First-principles data

r2SCAN+rVV10 run on strained Si(001)-2x1:Cl (−3.0% in-plane, negative for compression), reaction SiH4(g) + Cl* → H* + SiH3Cl(g) (exchange with a surface group; the two bonds swap partners) at a surface Si atom, 2.22 nm² cell finished: d(H–Si) at the TS (bond formed) = 1.62 angstrom, d(Si–Cl) at the TS (bond formed) = 2.39 angstrom, R(H-Si) in the transition-state geometry, bond broken = 1.74 angstrom, R(Si-Cl) in the transition-state geometry, bond broken = 2.38 angstrom, lower-bound estimate of the transition structure's imaginary frequency = 319 cm-1